Within rev-vdW-DF2//r²SCAN+rVV10, the etch step *RuO2 + *F → RuO2F(g) (the Ru is an adatom, and takes F from the terrace) on Ru(10-10) with a terrace F density of 1.1 per nm² (surface area of 0.92 nm² per cell) (remark: not checked against measurements; its electronic state is in doubt; r2SCAN+rVV10's magnetism here may be an artefact) is found to have an energy barrier of 0.70 eV and a transition-state energy relative to the adsorbed products of 0.22 eV. an O vacancy near the amorphous SiO2/β-Ga2O3(-201) interface (5.1 Å into the amorphous SiO2 from interface 1, total charge 0, reaction: Si-Si + a free H atom → Si• + H-Si, or a bridge of H) was studied in r2SCAN (remark: one path at one site in one model; not checked against measurements), where its reverse reaction barrier equals 1.30 eV. the reaction AlH2(Cp)* → AlH(Cp)* + H* on Al-terminated Ni2Al3(10-11) was studied in rev-vdW-DF2, where its TS Al···H distance (bond cleavage) equals 2.61 angstrom, its transition-state imaginary-mode wavenumber with immobile slab atoms, sign dropped equals 67 cm⁻¹, its transition-state net Bader charge of the adsorbate equals -1.27 e and its zero-point vibrational energy correction to the forward reaction barrier equals 0.01 eV. Within r2SCAN, an O atom (bonded to 1 Ga and 2 Zn; 3.11 Å from the defect) at an O vacancy (charge +2; the missing O was bonded to 2 Ga and 1 Zn; nearest metals Ga at 1.7 Å, Ga at 2.0 Å, Zn at 2.3 Å, Ga at 2.6 Å and Ga at 2.7 Å) in amorphous Ga-Zn-O with Ga:Zn = 1:1 (remark: not checked against measurements; a learned potential made the glass; without the cell's charged background, about 0.2 eV higher per unit of positive charge; with the core hole its sign may differ) is found to have an O 1s BE shift (initial state only) vs. mean O BE of the defect-free film of -0.19 eV and an initial-state O 1s core-level shift (CLS) from the same atom's binding energy in the pristine structure of -0.12 eV. An Ir_Sc center in ordered Sc0.125Al0.875N [Cm] (ordered alloy) was studied in HSE06, where its maximum stable charge state equals 2 e. Within G0W0@ωB97X-D3(BJ)//ωB97X-D3(BJ), gaseous W(PF3)4 (name: tetrakis(trifluorophosphine)tungsten) (remark: not checked against measurements) is found to have an IE of occupied level 13, numbered from the top with degenerate levels merged of 18.2 eV, an IE of occupied level 14, numbered from the top with degenerate levels merged of 18.9 eV, an IE of occupied level 15, numbered from the top with degenerate levels merged of 19.3 eV, an IE of occupied level 16, numbered from the top with degenerate levels merged of 19.6 eV, an IE of occupied level 17, numbered from the top with degenerate levels merged of 22.1 eV and an IE of occupied level 18, numbered from the top with degenerate levels merged of 22.7 eV. The (H_i–Sc_Al) defect complex in AlN (charge state 0, total spin 1/2, point group approx. Cs) was studied in HSE06 (remark: this charge is never the stable one), where its total net spin on aluminum atoms equals 0.06 electrons, its total net spin on hydrogen atoms equals 0.53 electrons, its total net spin on nitrogen atoms equals 0.39 electrons and its total net spin on scandium atoms equals 0.02 electrons. Ti substituting for Al at the coincidence interface of IrAl(110) with O-terminated α-quartz SiO2(0001) (substituting on the most compressed Al site, one solute atom per 1.27 nm², matched at 10:6 surface cells, rotated by 0°, SiO2 strained by 1.4% and -0.6%) was studied in r2SCAN (remark: not checked against measurements; an idealized interface, with no sites tried inside the SiO2; the partner has distorted; the host has moments that may be an artifact), where its energy of the segregated solute minus that of the solute on a substitutional site in bulk IrAl equals -1.14 eV. oxygen-vacancy–hydrogen complex near the interface of an amorphous HfO2 film on amorphous In2O3 (a-HfO2 side of interface 1, d = 0.0 Å) was studied in HSE06 (remark: one site in one model; the defect moves or rebonds away from this site; a lower structure may be missing; the passivant doesn't stay bonded at the defect; its depth differs with its charge; not checked against measurements), where its H binding energy relative to interstitial H 5.4 Å into a-HfO2, positive if bound, EF at the VBM of a-In2O3 equals 0.06 eV, its binding energy relative to interstitial H 5.4 Å into amorphous HfO2, bound positive, midgap Fermi level of amorphous In2O3 equals 0.06 eV and its EB, positive when bound, relative to interstitial H 5.4 Å deep in amorphous HfO2, EF = E_CBM of amorphous In2O3 equals 0.06 eV. Within DD-RSH-CAM, C on N's site in Al7BN8 [Cm] (an ordered alloy, on the 2a site with 1 B + 3 Al neighbours at a mean 1.83 Å) is found to have a dNN(C–N) at q = +5 of 1.16 angstrom and an off-center displacement of C (charge state +5) of 2.51 angstrom. The (Mg_Ga–Ca_Ga) defect complex in GaN (minimum-energy configuration at every charge state) was studied in r2SCAN (remark: not checked against measurements), where its P_min (q = 0), lowest principal value of the elastic dipole tensor Pij (P > 0 for expansion) equals 13.5 eV, its intermediate eigenvalue of the elastic dipole tensor in charge state 0 (positive for lattice expansion) equals 15.8 eV and its P1 in the 0 charge state (elastic dipole principal values ordered P1 ≥ P2 ≥ P3, positive for dilatation of the crystal) equals 20.2 eV. One triplet O2 molecule in amorphous ZrSiO4 (at one cell's bottleneck, in a ring of 2 Zr, 4 Si and 6 O atoms, centred 1.7 Å from the nearest atom of the undisturbed glass, closest contact O to O 2.41 Å) was studied in r²SCAN+rVV10 (remark: not checked against measurements; a learned potential made the glass; the search can miss sites where the gas takes an electron or reacts), where its percolation barrier for permeation through the glass, measured from the free gas equals 1.99 eV, its Ea for diffusion (highest transition state on the easiest route through the glass vs. the most stable site) equals 2.29 eV and its zero-point energy correction to the permeation barrier equals 0.06 eV.